First-principles data

According to G0W0 with spin-orbit coupling, TlSbO3 (space group R-3) has a computed band gap of 4.4 eV.
According to r2SCAN+rVV10, bismuthyl iodide (space group R-3m) has a computed band gap of 1.9 eV. Measurements on BiOI (P4/nmm) find a band gap of 1.77 eV.
According to DD-r2SCANH with spin-orbit coupling, CsAuO (space group I4/mmm) has a computed band gap of 3.4 eV.
At the G0W0 with spin-orbit coupling level, RaTe2O5 (space group P212121) shows a computed band gap of 5.2 eV.
At the HSE06 hybrid DFT level, indium(II) selenide (space group I4/mcm) shows a computed band gap of 0.4 eV. As measured, InSe (phase not stated) has a band gap of 1.3 eV (298 K, direct, bulk).
According to DD-r2SCANH, titanium nitride fluoride (space group Pbcm) has a computed band gap of 2.2 eV.
At the r2SCAN meta-GGA level, schiavinatoite (NbBO4) shows a computed band gap of 3.1 eV.
According to HSE06 hybrid DFT, LiGeSbTe3 (space group Cm) has a computed band gap of 0.2 eV.